Simulation summary

## BiSbSe2Te (space group No. 160), Sb-site Ti, Ti doping level: 25%
HSEsol results
calculated E_LUMO − E_HOMO: 0.494 eV
total spin moment m_s of the cell: 0.998 μ_B
maximum local spin moment: 0.877 μ_B

## Ti5V7 (space group P-3m1)
MEAM (force field) results
volume: 15.5 Å^3/atom

## monoclinic HfO2, (110) slab, 10.8-Å-thick slab
LDA results
E_vac − E_VBM: 6.24 eV

## intermetallic Ru2CoCu2Al5 (space group No. 99), Co-site Ni, site fraction 1/4
PBEsol results
remark: doubtful
DOS within ~0.4 eV of E_F: 0.418 states/eV per atom
total spin moment m_s of the cell: 0.830 μ_B

## VW4CN4 (space group No. 156), N-site P (site 4 of 4), site fraction 1/16
PBEsol results
substitution energy: 1.51 eV

## CsKO (space group C2/m)
LDA results
remark: doubtful: it includes the strain energy of another functional's geometry
ΔE_f: -1.15 eV atom⁻¹

## intermetallic SrAgIn2 (space group No. 63), neutral Ag-on-In antisite defect, 32-atom supercell, elemental reference states
r²SCAN+SOC results
remark: doubtful: it includes the strain energy of another functional's geometry
formation energy: 0.56 eV

## intermetallic Mg8AuAl2 (space group No. 71), (001) slab, 14.3-Å-thick slab
r²SCAN results
mean nearest-neighbor separation: 2.839 Å
extent of the slab's atomic coordinates along the surface normal: 12.35 Å
separation of the closest pair of atoms: 2.694 Å

## ordered Hf0.25Ti0.75Si (space group No. 26)
optB88-vdW results
remark: doubtful: it includes the strain energy of another functional's geometry
ΔE_f: -0.69 eV atom⁻¹

## intermetallic Ca3MgIn (space group No. 63), (001) slab, 8.2-Å-thick slab
PET-OMAD-S (machine-learned potential) results
surface formation energy: 0.55 J/m²

## α-WP2, W-site Bi, site fraction 1/12
WC results
remark: doubtful: it includes the strain energy of another functional's geometry
substitution energy: 5.44 eV

## ordered InP0.25As0.5Sb0.25 (space group No. 121), (100) slab, 15.4-Å-thick slab
HSE06 results
calculated E_g: 0.00 eV

## Po2S3O (space group Pn-3m)
PBEsol results
DOS within ~0.4 eV of E_F: 0.308 states/eV per atom
highest Γ-point phonon frequency of the simulation cell: 302.6 cm^-1

## intermetallic TaVW4Mo2 (space group No. 115), neutral W vacancy (site 3 of 3), 32-atom supercell, elemental reference states
r²SCAN results
formation energy: 4.06 eV

## Ag7Cu3 (space group P4/mmm), (101) surface, 8.4 Å film
HSE06 results
DOS within ~0.2 eV of E_F: 0.268 states/eV per atom

## SnH2F2 (space group No. 4)
HSE06+D3(BJ) results
calculated direct band gap: 5.031 eV

## hafnium zirconium cobalt silicide (Hf2ZrCo2Si3) (space group No. 63), neutral Si vacancy (next to 3 Co, 4 Hf, 1 Si and 1 Zr), periodic cell with 48 atoms
r²SCAN results
DOS within ~0.4 eV of E_F: 0.699 states/eV per atom

## V5Pd (space group C2/m)
r²SCAN results
separation of the closest pair of atoms: 2.503 Å

## Rb3WO3F3 (space group No. 146), O-site As, site fraction 1/9
r²SCAN results
total spin moment m_s of the cell: 1 μ_B
maximum local spin moment: 0.455 μ_B

## ZrRuIrAl (space group F-43m), Co substituting for Ru, 1 in 8
AM05 results
remark: doubtful
total spin moment m_s of the cell: 0.466 μ_B
maximum local spin moment: 0.482 μ_B

## ordered ZnS0.2Se0.8 (space group No. 82)
r²SCAN results
lattice constant a: 8.868 Å
c-axis length: 5.609 Å

## beryllium arsenide (BeAs2) (space group No. 14), neutral As self-interstitial, periodic cell with 48 atoms
r²SCAN+rVV10 results
total spin moment m_s of the cell: 1 μ_B
maximum local spin moment: 0.268 μ_B

## InHS (space group No. 2), S-site Cl, site fraction 1/8
TM results
remark: doubtful: it includes the strain energy of another functional's geometry
substitution energy: 0.59 eV

## Zr5Sn3 (space group P63/mcm), Sb substituting for Sn, 1 in 12
r²SCAN results
lattice constant a: 8.516 Å
c-axis length: 5.800 Å
average bond length at the dopant site (11 nearest neighbors): 3.098 Å
volume change per atom: -0.118 %

## intermetallic Fe2Pd2NiPt5 (space group No. 1)
PET-OMat-S (machine-learned potential) results
volume: 14.5 Å^3/atom

## AlGeTe3, neutral Ge vacancy in a sheet, periodic cell with 40 atoms
HSE06 results
remark: doubtful
total spin moment m_s of the cell: 2 μ_B

## Cs2PdH4 (space group P42/mnm), neutral H vacancy (site 2 of 2), 28-atom cell, from the pure elements
LDA results
remark: doubtful: it includes the strain energy of another functional's geometry
formation energy: 1.46 eV

## intermetallic ScAg3Zn2 (space group No. 194), (10-10) slab, 7.7-Å-thick slab
r²SCAN+D3(BJ)-ATM results
DOS within ~0.2 eV of E_F: 0.532 states/eV per atom

## CaLa2Ni4Ga2 (space group C2/m), (010) surface, 8.3 Å film
PBEsol results
surface formation energy: 1.33 J/m²

## Ba2Lu2CuAgS6 (space group Amm2)
PBEsol+U results
calculated E_g: 1.31 eV

## Ti4C3O (space group No. 221)
r²SCAN results
mass density: 5.051 g/cm3
mean nearest-neighbor separation: 2.155 Å
lattice constant a: 4.310 Å
mean separation ⟨d⟩ between carbon and its 6 closest neighbors: 2.155 Å
mean separation ⟨d⟩ between oxygen and its 6 closest neighbors: 2.155 Å

## TiTa (space group P4/nmm), (100) surface, 8.2 Å film
SG4 results
DOS within ~0.2 eV of E_F: 1.412 states/eV per atom